Calculations on the 121Sb Mössbauer spectrum of CsRbAuSb (P21/m) with r²SCAN+rVV10 yield a δ_IS (Sb, rel. to InSb) of 0.96 mm/s, a quadrupole coupling eQV_zz at the Sb site of 6.05 mm/s, an EFG V_zz (Sb) of -13.8 ×10²¹ V/m² and a Sb quadrupolar asymmetry parameter η_Q of 0.23. Calculations on trigonal BrHIPr (P-3m1, No. 164) with r²SCAN+rVV10 shifted to the HSE06 gap (remark: 4f levels left out) yield a direct absorption onset at α = 1 μm⁻¹ of 4.19 eV, a computed absorption threshold measured from the band-gap energy of 0.15 eV, a direct absorption onset at α = 10 μm⁻¹ of 4.27 eV, an optical absorption coefficient for vertical transitions at a wavelength of 589 nm of 0.00 per μm and an ideal solar cell efficiency for a 0.5 μm thick absorber with direct absorption only of 0.0 %.